First-principles data

m-HfO2(-111) with surface hydroxyls present as bridging OH (2.3 nm⁻²) and terminal OH (2.3 nm⁻²), reaction O-[C3H9Si]* + HfCl4 → O-HfCl3* + [C3H9Si]Cl at a full inhibitor layer of (dimethylamino)trimethylsilane (bound by SiMe3(NMe2) + H* → SiC3H9* + C2H7N; 3.1 per nm²), less one molecule per cell,, at a gas pressure of 10 Pa, in a 1.31 nm² simulation cell
functional: transition-state theory on ωB97M-V//r²SCAN+rVV10
remark: not checked against measurements; the reference layer relaxed to a lower form; with estimated vibrations
base-10 logarithm of the per-site net rate in s⁻¹ at 150 °C, assuming no competing reactions: -5.6
base-10 logarithm of the per-site net rate in s⁻¹ at 250 °C, assuming no competing reactions: -2.0
base-10 logarithm of the per-site net rate in s⁻¹ at 350 °C, assuming no competing reactions: 0.4

amorphous SiO2 surface bearing 4.1 OH groups per nm², reaction AlH3(NMe3) → AlH3* + NMe3 (AlH3(NMe3) = trihydrido(trimethylamine)aluminium), at a gas pressure of 10 Pa, in a 1.45 nm² simulation cell
functional: transition-state theory on rev-vdW-DF2//r²SCAN+rVV10
remark: this method missed its lab check on sticking probabilities; one patch of a glass that a learned potential made; the saddle may be that of another motion; the slab has a lower form
base-10 logarithm of the per-site net rate in s⁻¹ at 150 °C, assuming no competing reactions: 1.4
base-10 logarithm of the per-site net rate in s⁻¹ at 250 °C, assuming no competing reactions: 1.8
base-10 logarithm of the per-site net rate in s⁻¹ at 350 °C, assuming no competing reactions: 1.8
base-10 logarithm of the per-site net rate in s⁻¹ at 450 °C, assuming no competing reactions: 1.7

Cu (111), bare, reaction HfCp2Me2 → C12H15Hf* + H* (by C-H scission; HfCp2Me2 = bis(cyclopentadienyl)dimethylhafnium), at a gas pressure of 10 Pa, in a 0.88 nm² simulation cell
functional: transition-state theory on r²SCAN+rVV10
remark: this method missed its lab check on sticking probabilities; assumes that the H is carried off
base-10 logarithm of the per-site net rate in s⁻¹ at 150 °C, assuming no competing reactions: -2.2
base-10 logarithm of the per-site net rate in s⁻¹ at 250 °C, assuming no competing reactions: -1.9
base-10 logarithm of the per-site net rate in s⁻¹ at 350 °C, assuming no competing reactions: -1.6
base-10 logarithm of the per-site net rate in s⁻¹ at 450 °C, assuming no competing reactions: -1.4

bare TiN(100) surface, reaction Mo(CO)6 → Mo(CO)5* + CO* at a full inhibitor layer of 2,2,6,6-tetramethyl-3,5-heptanedione (enol) (bound by Hthd → C11H19O2* + ½ H2; 1.7 per nm²), at a gas pressure of 10 Pa, in a 1.78 nm² simulation cell
functional: transition-state theory on r²SCAN+rVV10
remark: not checked against measurements; an unconfirmed saddle; its electronic state is in doubt; the product can fall back, so it assumes a further step that takes 1 s; with estimated vibrations
base-10 logarithm of the per-site net rate in s⁻¹ at 150 °C, assuming no competing reactions: -12.2
base-10 logarithm of the per-site net rate in s⁻¹ at 250 °C, assuming no competing reactions: -12.9
base-10 logarithm of the per-site net rate in s⁻¹ at 350 °C, assuming no competing reactions: -13.3

W (110), bare, reaction [C4H9S]* + HfCp2Cl2 → Cl* + [C4H9S]Hf(C5H5)2Cl (HfCp2Cl2 = dichlorobis(cyclopentadienyl)hafnium) at a full inhibitor layer of butanethiol (bound by BuSH → C4H9S* + ½ H2; 6.1 per nm²), at a gas pressure of 10 Pa, in a 1.48 nm² simulation cell
functional: transition-state theory on optB88-vdW//r²SCAN+rVV10
remark: not checked against measurements; an inhibitor lifts off the surface, over an unknown barrier; from a constrained structure, not a true saddle; the final products' energy is unknown; with estimated vibrations
base-10 logarithm of the per-site net rate in s⁻¹ at 150 °C, assuming no competing reactions: -67.8
base-10 logarithm of the per-site net rate in s⁻¹ at 250 °C, assuming no competing reactions: -55.2
base-10 logarithm of the per-site net rate in s⁻¹ at 350 °C, assuming no competing reactions: -46.6